First-principles data

Task: estimate the r2SCAN+rVV10 result for chalcopyrite MgGeSb₂.
Answer: G 20 GPa and E-modulus 53 GPa

Q: What does r2SCAN+rVV10 give for a (0 0 1)-oriented surface of MnP-type PtGe?
A: The workfunction is 4.82 eV.

Q: What does r2SCANh give for Cu4Al4(TeO4)(SO4)7 (Cm)?
A: The computed bandgap energy is 2.05 eV.

Q: What does a search for hops corrected in HSE06 (with a learned potential, which alone relaxed some or all structures) give for rhombohedral NiBa₃O₄ (R3̄) (remark: here with no correction for the supercell's size)?
A: The E_m(V_O) along the lowest-barrier path (HSE06) is 1.27 eV.

Q: What does r2SCAN meta-GGA give for a (1 0 0)-oriented surface of orthorhombic Al₃ZnTi₂ (Cmmm)?
A: The workfunction is 4.21 eV.

Q: What does HSE06 hybrid DFT give for tetragonal Ga₂GeS (I4̄2d)?
A: The computed minimum direct band gap is 1.57 eV and the bandgap calculated with spin–orbit coupling (SOC) is 1.54 eV.

Task: estimate the a search for surface states (r2SCAN+rVV10) result for monoclinic SnHgAg₂Te₂S₂ (C2) (remark: a narrow gap among heavy atoms, without spin-orbit coupling).
Answer: computed in-gap extent of unoccupied surface states below the bulk CBM 0.00 eV, computed in-gap extent of occupied surface states above the bulk VBM 0.00 eV and computed combined extension of occupied and unoccupied surface states into the gap 0.00 eV

Task: estimate the r2SCAN meta-GGA result for tetragonal TmAsO₄ (I4₁/amd).
Answer: V/N 12.6 Å³/atom

Q: What does r2SCAN meta-GGA give for a (1 0 0)-oriented surface of triclinic Nb₈Ti₈TlSb₇O₄₈ (P1) (remark: perhaps lowered by a distortion)?
A: The γ_surf is 1.06 J m-2.

Q: What does r2SCAN meta-GGA give for a (1 0 1)-oriented surface of tetragonal Y₂GeO₂ (I4/mmm) (remark: perhaps lowered by a distortion)?
A: The γ_surf is 0.61 J m-2.

Q: What does HSE06 hybrid DFT give for tetragonal Sn₆Y₃N₁₁ (P4bm)?
A: The computed minimum direct band gap is 2.06 eV and the bandgap calculated with spin–orbit coupling (SOC) is 2.01 eV.

Experiment gives Nb3SiTe6 (Pnma) a density of 6.991 g/cm³ (orthorhombic, single crystal, calculated from X-ray cell).
Q: What does r2SCAN+rVV10 give for orthorhombic Nb₃SiTe₆ (Pnma)?
A: The mass density is 6.81 g cm⁻³, the energy above the lowest-energy combination of other phases is -2 meV atom⁻¹, the atomisation energy per atom is 4.58 eV per atom and the N(E_F) is 0.35 per eV per atom.

Task: estimate the HSE06 hybrid DFT result for monoclinic Cs₂SiS₃ (C2/m).
Answer: computed minimum direct band gap 4.08 eV and bandgap calculated with spin–orbit coupling (SOC) 4.05 eV

Task: estimate the RPBE result for tetragonal W₄Ta₃ (I4/mmm) (remark: −1.99 eV on another face).
Answer: nitrogen adsorption energy calculated with the RPBE functional -2.61 eV

Task: estimate the r2SCAN meta-GGA result for the (10-11) surface of AlHf4N3 (P63/mmc).
Answer: γ_surf 2.13 J m-2

Task: estimate the r2SCAN+rVV10 result for rhombohedral SnCoF₆ (R3̄).
Answer: maximum on-site magnetic moment 2.62 μB, saturation magnetization 0.00 T and ferromagnetic stabilization energy relative to the lowest competing magnetic order -1 meV per magnetic atom